Computed values

hybrid DFT (HSE06) predicts that a Hg dopant on a Si site in β-Si3N4 (P63/m, #176) (charge -1, spin 1/2, about Cs symmetry) has a total mercury spin population of 0.15 electrons, a total nitrogen spin population of 0.83 electrons and a total silicon spin population of 0.02 electrons.

LAK ΔSCF on r²SCAN geometries gives a Zn atom (neighbours O at 2.00, 2.01, 2.13 and 2.32 Å; H at 1.74 Å; nearest metal In at 3.11 Å; 1.74 Å from the defect) at an O vacancy with one H 3.3 Å away (charge -1; as H on metal; the missing O was bonded to 3 In and 1 Zn; the metals nearest to the vacant site are In at 1.8 Å, In at 1.9 Å, In at 2.0 Å, In at 3.4 Å and In at 3.5 Å) in amorphous In-Zn oxide (In:Zn = 2:1) (remark: not checked against measurements; a learned potential made the glass; metals trap two of the electrons, and in HSE06 such forms are almost never as stable as charge +1; without the cell's charged background, about 0.2 eV higher per unit of positive charge) a ΔEB(Zn 2p) with respect to the pristine-film Zn average of 0.26 eV.

r²SCAN+rVV10 predicts that C2H6 on the unpassivated (10-10) face of wurtzite ZnO (coverage 0.75 per nm², intact) has a shortest H(adsorbate)-Zn(surface) bond length of 2.18 angstrom, a maximum change in C–H bond length upon adsorption of 0.012 angstrom and a largest Δr(C–C) upon adsorption of 0.004 angstrom.

HSE06 on r²SCAN geometries predicts that a Zn atom (bonded to 5 O; to 4 O without the defect; 2.69 Å from the defect) at interstitial H (charge -1; as a hydroxyl; nearest metals In at 2.7 Å, Zn at 2.7 Å, Zn at 2.7 Å, Ga at 2.9 Å and Zn at 3.0 Å) in amorphous In-Ga-Zn oxide (In:Ga:Zn = 2:1:2) (remark: such values missed their lab check; a learned potential made the glass; metals trap two of the electrons, and in HSE06 such forms are almost never as stable as charge +1; includes a lasting rearrangement of the glass) has a ⁶⁷Zn quadrupole coupling constant (C_Q) of -19.0 MHz.

HISS predicts that Ru in an interstitial position in 4H-SiC (net spin 1 μB at charge +1 and 0 μB at charge 0, in a metastable form at charge 0) (remark: one charge is never the lowest (negative U); a lower electronic state was found; such barriers missed their lab check, and real ones can be far lower) has a height of the crossing point above the initial-state minimum in the configuration coordinate diagram, electron capture at q = +1 of 0.01 eV, a Marcus activation energy for electron capture by the defect in charge state +1 of 0.01 eV and an activation barrier for capture of a hole at charge 0, Marcus model of 1.77 eV.

DFT (PBEsol) gives the band of the Si-O stretch of OH bonded to Si (mixed with the motion of the slab's own bonds; bend of OH bonded to Si; the higher in wavenumber of 2 such; 5 modes per cell) at the reacting site before the step Sn-O-H* + HfCl4 → Sn-O-HfCl3* + HCl (earlier: SnCl4 binds at O-H and loses Cl as HCl, then H2O replaces the grafted group's Cl with OH, releasing HCl (three times)) on α-cristobalite SiO2(101) with a single-silanol density of 4.9 nm⁻² (1.6 nm² cell) (remark: not checked against measurements) an IR band intensity per simulation cell (electric field along the surface normal) of 190 km/mol.

HSE06 ΔSCF on r²SCAN+rVV10 geometries predicts that a surface Hf atom (bonded to 4 O, 2 F and H, and to C of the adsorbate; 1.0 Å below the adsorbate-free surface's top heavy atom) beside intact adsorbed ZnEt2 on monoclinic HfO2(001) after fluorination, with 7.6 F atoms/nm² in bridge sites (coverage 0.95 per nm²) (remark: its lab check passed, but had no case like this; one of several forms of this termination; the surface is metastable, as it has a lower form; less sure for a transition metal in a compound) has a Hf 4f7/2 binding energy shift relative to the substrate peak of 0.21 eV.

hybrid DFT (HSE06) predicts that a C dopant on an O site in monoclinic ZrO2 (on the O site with 3 Zr neighbours at a mean 2.09 Å, net spin 0 μB at charge +4 and 1 μB at charge +3) (remark: it has rearranged away from the named sites; the host also self-traps holes; such energies were too low in their lab check) has an Eem for hole capture at q = +3 (vertical, if radiative) of 1.33 eV and a vertical optical ionization energy, hole to the valence band, initial charge state +4 of 3.83 eV.

r²SCAN+rVV10//rev-vdW-DF2 gives the reaction Ir(hfac)(CO)2* → Ir(CO)2* + hfac* on Ir(111) precovered with 11.2 Al per nm² (1.61 nm² cell, hfac: hexafluoroacetylacetonate) (remark: the same calculation in rev-vdW-DF2 missed its lab check on clean surfaces' barriers; the surface itself rearranges; the search may have missed a lower arrangement of the layer; the saddle is mainly another motion than the bond's breaking; it binds differently on the clean surface; the clean surface's value is doubtful; further bonds break past the saddle) a ΔETS relative to the clean surface (gas-phase reference for both) of -3.49 eV.

PBE0-D3(BJ)/SMD//B3LYP-D4 gives hydrolytic cleavage of the silicon–carbon bond in Si(OH)3-CH2Si(OH)3 (a molecular model for SiC or SiCO) by H3O⁺ in aqueous acid (3 further explicit waters, etchant at 1 mol/L, dissociative path) (remark: this method missed its lab check; no saddle was found, so a constrained structure stands in for it; probably too high, as the hydronium must stay beside the bond) a Gibbs energy at 25 °C of the third activated complex (formation of the Si–O bond and transfer of hydrogen) taking the separated reactants as zero of 147.6 kJ/mol.

PBEsol on HSE06 geometries gives a Mg dopant on a Hf site next to a W dopant on a Hf site in HfZrO4 (Pc, #7) (polar orthorhombic phase, Hf and Zr in alternate (001) planes, charge -2, spin 1, about C1 symmetry, nucleus: Zr with 7 O at 2.03 to 2.26 Å, 3.4 Å from the atom with the most spin) a Voronoi spin population of the atom of 0.012 electrons.

harmonic transition-state theory on RPBE//rev-vdW-DF2 predicts that the reaction Ti(CH3)2Cp2* → Ti(CH3)2(Cp)* + (Cp)* on Si-terminated C54-TiSi2(111) precovered with 3.9 N(CH3)2 per nm² (1.82 nm² cell) (remark: the search may have missed a lower arrangement of the layer; a lower path may have been missed; only an estimate, as no saddle converged; may be too fast, as any rise to the separated fragments isn't counted) has a log10(sr) at 300 °C, with sr the reactive sticking coefficient without blocking by the layer of -30.5.